DFT results

We ran r2SCAN meta-GGA on vacant O site in amorphous Ga–Zn oxide (Ga:Zn = 5:1) (simulation cell of 174 atoms, sample ID 1) (remark: a learned potential made the glass; not checked against measurements) and found that its E_mean over all locally relaxed O sites − E_min (lowest found), charge state +2 is 2.10 eV and its standard deviation of the site-resolved energy over all O sites for q = +2, each only locally relaxed is 0.80 eV.

When interstitial H in amorphous In-Zn oxide (In:Zn = 1:1) (162-atom sample no. 1) is calculated with r2SCAN meta-GGA (remark: a learned potential made the glass; not checked against measurements), the average site energy over all O sites, referenced to the lowest-energy configuration found, q = +1 is 0.61 eV and the spread (standard deviation) of the site energies over all O sites, charge state +1 is 0.32 eV.

When an O vacancy in amorphous InGaZnO4 of low density (5.24 g/cm³) (168-atom sample no. 3) is calculated with r2SCAN meta-GGA (remark: a learned potential made the glass; not checked against measurements), the E_mean over all locally relaxed O sites − E_min (lowest found), charge state +2 is 2.01 eV and the standard deviation of the site-resolved energy over all O sites for q = +2, each only locally relaxed is 0.80 eV.

We ran r2SCAN meta-GGA on an O vacancy in amorphous In-Ga-Zn oxide (In:Ga:Zn = 1:2:1) (171-atom sample no. 1) (remark: a learned potential made the glass; not checked against measurements) and found that its E_mean over all locally relaxed O sites − E_min (lowest found), charge state +2 is 1.71 eV and its standard deviation of the site-resolved energy over all O sites for q = +2, each only locally relaxed is 0.82 eV.

We ran r2SCAN meta-GGA on vacant O site in amorphous In–Zn oxide (In:Zn = 1:2) (simulation cell of 156 atoms, sample ID 6) (remark: a learned potential made the glass; not checked against measurements) and found that its E_mean over all locally relaxed O sites − E_min (lowest found), charge state +2 is 1.28 eV and its standard deviation of the site-resolved energy over all O sites for q = +2, each only locally relaxed is 0.52 eV.

When V_O defect in amorphous In-Ga-Zn oxide, In/Ga/Zn = 3/2/1 (simulation cell of 174 atoms, sample ID 4) is calculated with r2SCAN meta-GGA (remark: a learned potential made the glass; not checked against measurements), the E_mean over all locally relaxed O sites − E_min (lowest found), charge state +2 is 1.53 eV and the standard deviation of the site-resolved energy over all O sites for q = +2, each only locally relaxed is 0.70 eV.

We ran r2SCAN meta-GGA on V_O defect in amorphous In-Ga-Zn oxide, In/Ga/Zn = 1/3/2 (simulation cell of 168 atoms, sample ID 7) (remark: a learned potential made the glass; not checked against measurements) and found that its E_mean over all locally relaxed O sites − E_min (lowest found), charge state +2 is 1.56 eV and its standard deviation of the site-resolved energy over all O sites for q = +2, each only locally relaxed is 0.68 eV.

When amorphous indium zinc oxide (In:Zn = 5:1 in atomic ratio) with interstitial hydrogen (simulation cell of 174 atoms, sample ID 1) is calculated with r2SCAN meta-GGA (remark: a learned potential made the glass; not checked against measurements), the average site energy over all O sites, referenced to the lowest-energy configuration found, q = +1 is 0.74 eV and the spread (standard deviation) of the site energies over all O sites, charge state +1 is 0.38 eV.

When interstitial H in amorphous In-Ga-Zn oxide (In:Ga:Zn = 4:1:1) (174-atom sample no. 3) is calculated with r2SCAN meta-GGA (remark: a learned potential made the glass; not checked against measurements), the average site energy over all O sites, referenced to the lowest-energy configuration found, q = +1 is 0.78 eV and the spread (standard deviation) of the site energies over all O sites, charge state +1 is 0.38 eV.

We ran r2SCAN meta-GGA on V_O defect in amorphous In-Ga-Zn oxide, In/Ga/Zn = 1/1/2 (simulation cell of 162 atoms, sample ID 6) (remark: a learned potential made the glass; not checked against measurements) and found that its E_mean over all locally relaxed O sites − E_min (lowest found), charge state +2 is 1.47 eV and its standard deviation of the site-resolved energy over all O sites for q = +2, each only locally relaxed is 0.66 eV.

When interstitial H in amorphous In-Ga-Zn oxide (In:Ga:Zn = 3:1:1) (168-atom sample no. 7) is calculated with r2SCAN meta-GGA (remark: a learned potential made the glass; not checked against measurements), the average site energy over all O sites, referenced to the lowest-energy configuration found, q = +1 is 0.90 eV and the spread (standard deviation) of the site energies over all O sites, charge state +1 is 0.37 eV.

We ran r2SCAN meta-GGA on V_O defect in amorphous In-Ga-Zn oxide, In/Ga/Zn = 3/1/2 (simulation cell of 168 atoms, sample ID 2) (remark: a learned potential made the glass; not checked against measurements) and found that its E_mean over all locally relaxed O sites − E_min (lowest found), charge state +2 is 1.48 eV and its standard deviation of the site-resolved energy over all O sites for q = +2, each only locally relaxed is 0.64 eV.